Computed values

monoclinic Ca2 Fe2 N1 Si2 [C2/m, no. 12] / r2SCAN / average on-site plus induced spin moment μs per Fe: 2.17 μB
rhombohedral I6 In2 Mg1 Sr1 [R3, no. 146] / r2SCAN+rVV10 / avg. Bader vol. (Sr): 20.3 Å3 / avg. Bader vol. (Mg): 6.6 Å3 / avg. Bader vol. (In): 35.0 Å3 / avg. Bader vol. (I): 52.5 Å3
ZnGeAs2 [P-4m2] / r2SCAN / wavelength at the reflectance minimum: 580 nm / reflectance R(λ_dip): 33 %
LaPtCuSn2 [P21/m] / r2SCAN / reflectivity at 450 nm: 45 % / reflectivity at 550 nm: 49 % / reflectivity at 633 nm: 50 % / reflectivity at 650 nm: 50 %
hexagonal Ga1 La1 Ni1 Pd1 [P-6m2, no. 187] / r2SCAN / ħω_p (intraband, unscreened): 4.77 eV / unscreened plasma energy (minimum over polarisation directions): 3.69 eV / lowest-energy plasmon: 12.60 eV / absorptance averaged over the solar spectrum in the opaque limit: 40 % / visible transmittance T_vis at a film thickness of 10 nm: 30 % / hyperbolic spectral bandwidth Δ(ħω): 0.00 eV
rhombohedral B6 Co2 Pr5 [R-3m, no. 166] / r2SCAN / electric field gradient (EFG) Vzz at cobalt nuclei: -1.13 ×10²¹ V/m² / asymmetry parameter of the electric field gradient at Co: 0.00 / Co NQCC (absolute value): 11.4 MHz / highest Co NQR frequency: 2.45 MHz / electric field gradient (EFG) Vzz at boron nuclei: 0.55 ×10²¹ V/m² / asymmetry parameter of the electric field gradient at B: 0.01
Cu2InAlTe4 [I-4] / HSE06 / computed E_gap: 1.55 eV
triclinic Nb2 Te9 [P-1, no. 2] / r2SCAN+rVV10 / average Bader charge of Nb: 1.19 e / average Bader charge of Te: -0.26 e
In3Ga8 [Immm] / r2SCAN / interband part of Im ε(ω) at a photon energy of 3 eV: 13 / interband part of Im ε(ω) at a photon energy of 5 eV: 2.4
tetragonal F13 Li1 Sb4 [I-4, no. 82] / r2SCAN / formation energy from the elements: -2.53 eV/atom
monoclinic Pd2 Se4 V1 [C2/m, no. 12] / r2SCAN / net magnetization: 0.00 μB per atom
monoclinic Al1 F6 Fe1 Tl1 [C2, no. 5] / r2SCAN+U / energy above the hull (EAH): 33 meV/atom / mass density: 4.64 g/cm3 / formation energy with SOC: -2.974 eV/atom
tetragonal As3 Ca2 Cu4 P1 [P-4m2, no. 115] / r2SCAN / average imaginary part of the interband relative permittivity (800–2500 nm): 17
trigonal Cl6 Cs1 Dy1 Mg1 [P312, no. 149] / r2SCAN+rVV10 / volume: 32.9 A^3/atom
orthorhombic Ni1 Se8 Ta8 [Pnma, no. 62] / r2SCAN / Ni 3d orbital occupancy per atom: 8.6 / EF-referenced center of mass of the occupied Ni 3d partial DOS: -2.98 eV / Ta 5d orbital occupancy per atom: 4.0 / EF-referenced center of mass of the occupied Ta 5d partial DOS: -2.81 eV / Se 4p orbital occupancy per atom: 4.4 / EF-referenced center of mass of the occupied Se 4p partial DOS: -4.07 eV
Li8CeO6 [R-3] / r2SCAN / bulk elastic modulus: 84 GPa
NiAs-type CuSn / r2SCAN / Cu 3d orbital occupancy per atom: 9.7 / EF-referenced center of mass of the occupied Cu 3d partial DOS: -3.65 eV / Sn 5s orbital occupancy per atom: 1.6 / EF-referenced center of mass of the occupied Sn 5s partial DOS: -7.27 eV / Sn 5p orbital occupancy per atom: 2.8 / EF-referenced center of mass of the occupied Sn 5p partial DOS: -3.32 eV
tetragonal Ag15 In4 Sn1 [P4/mmm, no. 123] / r2SCAN / interband part of Im ε(ω) at a photon energy of 3 eV: 6.3 / interband part of Im ε(ω) at a photon energy of 5 eV: 3.9
tetragonal Gd1 Zn12 [I4/mmm, no. 139] / r2SCAN / shortest Zn–Zn distance: 2.55 angstrom / NN Gd–Zn separation: 3.12 angstrom
tetragonal Hf1 Si2 Y2 [P4/mbm, no. 127] / r2SCAN / shortest Si–Si distance: 2.50 angstrom / NN Hf–Si separation: 2.86 angstrom / NN Y–Si separation: 2.94 angstrom
rhombohedral B1 Pt3 Zn1 [R-3m, no. 166] / r2SCAN / C_abs/V of a small sphere in water (400–700 nm): 14 μm²/μm³ / C_abs/V of a small sphere in water (700–1350 nm): 4.1 μm²/μm³
triclinic C14H13N5O2S [P-1, no. 2] / HSE06 / computed direct band gap: 2.31 eV / computed band gap with SOC: 2.28 eV
ZrPd2Ag [Pmmn] / r2SCAN / Pd NQCC (absolute value): 29.4 MHz / highest Pd NQR frequency: 8.73 MHz / electric field gradient (EFG) Vzz at silver nuclei: 10.5 ×10²¹ V/m² / asymmetry parameter of the electric field gradient at Ag: 0.26
orthorhombic As1 S1 Tb1 [Pnma, no. 62] / r2SCAN / DOS at EF: 0.005 per eV per atom